Calculated properties

1. amorphous InGaZnO_x (In/Ga/Zn molar ratio 4/1/1), In atom (with a share of the trapped electrons; neighbours O at 2.09, 2.10, 2.21 and 2.29 Å; nearest metal In at 2.97 Å; 1.62 Å from the defect) at an O vacancy (charge 0; the missing O was bonded to 4 In; nearest metals In at 1.6 Å, In at 1.9 Å, In at 2.0 Å, In at 2.7 Å and In at 3.6 Å): r2SCAN ΔSCF (remark: not checked against measurements; a learned potential made the glass) core-level In 3d binding-energy shift (relative to its element's mean in the defect-free film) -0.18 eV
2. amorphous In-Zn-O with In:Zn = 2:1, In atom (neighbours O at 2.09, 2.12, 2.15, 2.21 and 2.28 Å; nearest metal Zn at 3.25 Å; 2.61 Å from the defect) at interstitial H (charge +1; as a hydroxyl; nearest metals In at 2.6 Å, In at 2.6 Å, In at 2.6 Å, In at 2.7 Å and Zn at 2.8 Å): LAK ΔSCF on r2SCAN geometries (remark: not checked against measurements; a learned potential made the glass; includes a lasting rearrangement of the glass; without the cell's charged background, about 0.2 eV higher per unit of positive charge) core-level In 3d binding-energy shift (relative to its element's mean in the defect-free film) 0.64 eV
3. amorphous InGaZnO_x (In/Ga/Zn molar ratio 10/1/1), In atom (neighbours O at 2.10, 2.17, 2.18, 2.20, 2.33 and 2.49 Å; nearest metal Zn at 3.01 Å; 2.93 Å from the defect) at interstitial H (charge +1; as a hydroxyl; nearest metals Zn at 2.5 Å, In at 2.8 Å, In at 2.9 Å, In at 3.0 Å and In at 3.0 Å): r2SCAN ΔSCF (remark: not checked against measurements; a learned potential made the glass; the structure isn't a minimum in HSE06; includes a lasting rearrangement of the glass; without the cell's charged background, about 0.2 eV higher per unit of positive charge) core-level In 3d binding-energy shift (relative to its element's mean in the defect-free film) 0.47 eV
4. amorphous In2O3, In atom (with a share of the trapped electrons; neighbours O at 2.15, 2.24, 2.24 and 2.34 Å; nearest metal In at 3.10 Å; 3.28 Å from the defect) at interstitial H (charge -1; as a hydroxyl; nearest metals In at 2.5 Å, In at 2.6 Å, In at 2.6 Å, In at 2.7 Å and In at 3.0 Å): HSE06 ΔSCF on r2SCAN geometries (remark: not checked against measurements; a learned potential made the glass; it may ionize in a larger cell; metals trap two of the electrons, and in HSE06 such forms are almost never as stable as charge +1; includes a lasting rearrangement of the glass; without the cell's charged background, about 0.2 eV higher per unit of positive charge) core-level In 3d binding-energy shift (relative to its element's mean in the defect-free film) -0.71 eV
5. non-crystalline SiO<sub>2</sub> layer over a non-crystalline InGaZnO<sub>4</sub> underlayer, In atom (bonded to 5 O at 2.00 to 2.47 Å and 1 S at 2.60 Å; bonded to the added S; 0.3 Å into the amorphous SiO2 from the interface) at an O vacancy with added S (charge 0; 0.7 Å into the amorphous InGaZnO4 from the interface) in a stack: r2SCAN ΔSCF on HSE06 geometries (remark: atoms' shifts narrowly missed their lab check; one small model of the interface) core-level In 3d binding-energy shift (relative to the same atom without the defect) -0.04 eV
6. amorphous In-Ga-O with In:Ga = 1:1, In atom (with a share of the trapped electrons; neighbours O at 2.13 and 2.21 Å; nearest metal Ga at 3.15 Å; 2.82 Å from the defect) at interstitial H (charge -1; as a hydroxyl; nearest metals Ga at 2.4 Å, In at 2.7 Å, In at 2.8 Å, Ga at 3.0 Å and Ga at 3.1 Å): LAK ΔSCF on r2SCAN geometries (remark: not checked against measurements; a learned potential made the glass; it may ionize in a larger cell; metals trap two of the electrons, and in HSE06 such forms are almost never as stable as charge +1; without the cell's charged background, about 0.2 eV higher per unit of positive charge) core-level In 3d binding-energy shift (relative to its element's mean in the defect-free film) -0.92 eV
7. amorphous In-Zn-O with In:Zn = 5:1, In atom (with a share of the trapped electrons; neighbours O at 2.10, 2.15, 2.19, 2.33 and 2.60 Å; nearest metal In at 3.10 Å; 1.85 Å from the defect) at an O vacancy (charge 0; the missing O was bonded to 3 In; nearest metals In at 1.7 Å, In at 1.8 Å, In at 2.1 Å, In at 3.5 Å and In at 3.8 Å): r2SCAN ΔSCF (remark: not checked against measurements; a learned potential made the glass; it may ionize in a larger cell) core-level In 3d binding-energy shift (relative to its element's mean in the defect-free film) -0.26 eV